Simulation summary

Q: What does PBEsol+DMFT give for F1 O1 V1 in P41212?
A: The largest lasting moment of a d shell in the paramagnet is 1.974 μB and the largest instantaneous moment of a d shell is 2.151 μB.

Q: What does r²SCAN give for the (110) surface of MgAuBiTe3 in P21/m (7.8 Å film)?
A: The ionization energy is 5.23 eV.